First-principles data

| Formula | System | Theory | Remark | Result |
|---|---|---|---|---|
| Ge dangling bond (backed by three Ge) with added SH near the HfO2/Ge(001) interface | d = 0.6 Å into Ge, interface 2: lower Ge(001)/HfO2 | r²SCAN | one site in one model; the site was built around H, so may be tight; a lower structure may be missing; the passivant also bonds to other atoms; includes a wider rearrangement of the stack; a nearby site is lower; a lower state of another sort isn't counted; its depth differs with its charge; not checked against measurements | passivation reaction energy (negative if exothermic) exchanging atoms with orthorhombic S8 and H2 molecules (Fermi level at mid-gap of Ge) -1.46 eV; reaction energy ΔE of defect + H2S → passivated defect + 1/2 H2 (Fermi level at Ge midgap, negative when exothermic) -1.18 eV |
| a Si dangling bond (backed by three O) with added SH near the interface of SiO2 on Si0.5Ge0.5(001) strained to Si | 3.2 Å into the amorphous SiO2 from interface 2 | r²SCAN | one site in one model; the site was built around H, so may be tight; a lower structure may be missing; its depth differs with its charge; not checked against measurements | passivation reaction energy (negative if exothermic) exchanging atoms with orthorhombic S8 and H2 molecules (Fermi level at mid-gap of Si0.5Ge0.5) -2.62 eV; passivation reaction energy (negative if exothermic) from H2S, releasing 1/2 H2, Fermi level at mid-gap of Si0.5Ge0.5 -2.34 eV |